Calculated properties

Within DFT-r2SCAN, Fe$_{3}$CoGa (R-3m) is found to have a max. atomic moment of 2.94 Bohr magnetons, a net magnetization of 1.82 T, an absolute spin polarisation at the Fermi level of 42 % and an energy by which FM order is favored over the best competing order of 88 meV per magnetic atom.
Within DFT-r2SCAN, a (113)-oriented surface of Pd$_{3}$Cu$_{3}$Ga$_{2}$ (P-4m2) (remark: perhaps lowered by a distortion) is found to have a surface energy per unit area of 1.43 J m⁻².